Q: What does DD-RSH-CAM give for Gd on a lattice site (Gd_C) in cubic diamond (carbon)?
A: The dNN(Gd–C) at q = -1 is 1.97 angstrom and the off-center displacement of Gd (charge state -1) is 0.09 angstrom.

Q: What does r2SCAN meta-GGA give for a free-standing (111) nanofilm (thickness 1.86 nm) of copper in Fm-3m (thickness: 9 atomic layers, top-side adsorbate: ordered F at 9 atoms/nm², temperature: 300 K, transport direction: [10-1]) (remark: not checked against measurements)?
A: The ballistic electrical conductance per unit transverse length is 21.0 G₀/nm, the conductance per unit cross-section in the ballistic limit is 0.878 ×10¹⁵ S/m², the area-normalized ballistic conductance relative to bulk is 0.747, the conductivity relative to bulk at the same constant relaxation time is 0.584 and the ballistic conductance normalised by that of the bare film for the same transport direction is 0.740.

Q: What does ωB97M-V/SMD//B3LYP-D4 give for the first transition state in the aqueous cleavage of the Ge-O bond of GeH2(GeH3)-OH (a cluster model of germanium) by H2O2 (keeping its O-O bond) (3 further explicit waters, etchant at 1 mol/L, associative path; at this point: Ge-O forms and 2 H transfers)?
A: The Wiberg bond index of the Ge–O bond to the leaving group is 0.50, the intrinsic atomic orbital (IAO) charge on the Ge center is 0.68 e, the intrinsic atomic orbital (IAO) charge of the departing oxygen is -0.90 e and the Wiberg bond index of the forming Ge–O bond is 0.34.

Q: What does r2SCAN meta-GGA give for a Zr vacancy defect (Vac_Zr) in zirconium orthosilicate in I4_1/amd (charge state -4)?
A: The mean Bader charge per atom for 4 O atoms lying 2.2 Å from the defect center is -1.44 e, the mean Bader charge per atom for 4 O atoms lying 2.5 Å from the defect center is -1.45 e, the mean Bader charge per atom for 2 Si atoms lying 3.0 Å from the defect center is 3.19 e, the mean Bader charge per atom for 4 Zr atoms lying 3.5 Å from the defect center is 2.72 e and the mean Bader charge per atom for 2 Si atoms lying 3.7 Å from the defect center is 3.17 e.